An O atom (bonded to 3 In; 3.77 Å from the defect) at an O vacancy (charge 0; the missing O was bonded to 3 In and 1 Ga; nearest metals In at 1.7 Å, In at 2.0 Å, Ga at 2.4 Å, In at 2.7 Å and In at 3.6 Å) in a-InGaO (In:Ga = 3:1) was studied in HSE06 on r2SCAN geometries (remark: such values missed their lab check; a learned potential made the glass), where its C_Q(¹⁷O) equals 4.81 MHz. Within transition-state theory on RPBE with r2SCAN+rVV10's prefactor, a single Co adatom on Cu(111) with Ni in a quarter of its top layer (remark: not checked against measurements; the added element's arrangement is assumed) is found to have a jump rate per path along the easiest diffusion direction at 25 °C of 5.7e+06 s⁻¹, a jump rate per path along the easiest diffusion direction at 100 °C of 7.6e+07 s⁻¹, a jump rate per path along the easiest diffusion direction at 250 °C of 1.4e+09 s⁻¹ and a jump rate per path along the easiest diffusion direction at 400 °C of 7.4e+09 s⁻¹.